1. CoPbSiO₄ (P2₁): r2SCAN+U average volume per atom 14 Å3/atom